Simulation summary

Within RPBE//r2SCAN+rVV10, the etch step (*O)SiF3 + CHF3(g) → *OCHF2 + SiF4(g) (CHF3 breaking the last Si-O back bond; once the site has reacted with 2 HF) on a-SiO2 (4.1 F/nm²) (initial d(Si-F) = 1.56, 1.57, 1.57 Å and d(Si-O) = 1.60 Å at the reacting Si, 1.60 Å bond broken, cell area 1.45 nm²) (remark: not checked against measurements; a better way to the gas may need less; one patch of a glass that a learned potential made; one site of one small amorphous model; the surface is metastable, as it has a lower form) is found to have a desorption energy of the gas-phase product of -0.36 eV.

Within HISS, interstitial H near the Ge(111)/GeO2 interface (5.8 Å into the amorphous GeO2 from interface 1, bonded to 1 O at charge +1, bonded to 1 O at charge -1, Fermi level at the VBM of Ge, against H2 molecules) (remark: one site in one model; includes a wider rearrangement of the stack; the H stays a proton, with its electrons on the stack's own atoms; not checked against measurements) is found to have a formation energy (q = -1) of 1.91 eV.

the Nb(110) surface carrying 1.1 adsorbed fluorine atoms per nm², with no termination before adsorption (surface unit cell of 0.92 nm²) was studied in r2SCAN+rVV10 (remark: this method missed its lab check on level shifts), where its WF equals 4.62 eV and its ΔΦ relative to the unmodified surface equals -0.07 eV.

solid Sn(tBu)2(OAc)2 (P21/c molecular crystal with 4 formula units in the primitive unit cell) was studied in rev-vdW-DF2, where its lowest optical phonon frequency ω_opt(Γ) equals 21 cm-1.

Within r2SCAN on HSE06 geometries, the O(C)–Ti(Si) complex in 4H-silicon carbide (4H polytype, charge +1, spin 1/2, on the hexagonal site of C and the quasi-cubic site of Si, about Cs symmetry, nucleus: Si with 4 C at 1.83 to 1.91 Å, 3.11 Å from the atom with the most spin, mean of 2 alike) is found to have a Voronoi atomic spin population ρ of 0.008 electrons.

A Zn atom (bonded to 4 O and 1 H; to 4 O without the defect; 1.86 Å from the defect) at an O vacancy with one H 3.6 Å away (charge -1; as H on metal; the missing O was bonded to 4 Zn; the metals nearest to the vacant site are Zn at 1.6 Å, In at 1.6 Å, Zn at 1.9 Å, Zn at 3.3 Å and Zn at 3.5 Å) in amorphous phase of In-Ga-Zn-O with 1:3:6 cation stoichiometry was studied in r²SCAN (remark: not checked against measurements; a learned potential made the glass; metals trap two of the electrons, and in HSE06 such forms are almost never as stable as charge +1; without the cell's charged background, about 0.2 eV higher per unit of positive charge; with the core hole its sign may differ), where its initial-state Zn 1s core-level binding energy shift relative to the Zn average in the defect-free film equals 0.08 eV and its initial-state zinc 1s core-electron binding energy minus that of the same atom without the defect equals 0.25 eV.

inward diffusion of O at the Si/Ti-terminated C54-TiSi2(131) surface (axes a < b < c, the most weakly bound atom of an adsorbed layer of 9.5 O atoms/nm² (7 per cell), with the others left on the surface, from its most stable site up to 2.15 Å deep to that 2.15 to 4.3 Å deep) was studied in BEEF-vdW on rescaled rev-vdW-DF2 geometries (remark: not checked against measurements; a lower route may have been missed; not the effective barrier, as the route passes a lower minimum that would trap the atom), where its ETS − EIS without zero-point energy equals 2.36 eV.

cubic boron arsenide (BAs) [#216] (compressive loading in the [110] direction, uniaxial stress state) was studied in r²SCAN, where its volumetric strain (expansion positive) under 0.8% compressive strain equals -0.6 %, its volumetric strain (expansion positive) under 2% compressive strain equals -1.5 %, its volumetric strain (expansion positive) under 4% compressive strain equals -3.1 %, its volumetric strain (expansion positive) under 6% compressive strain equals -4.7 %, its volumetric strain (expansion positive) under 8% compressive strain equals -6.2 % and its volumetric strain (expansion positive) under 10% compressive strain equals -7.9 %.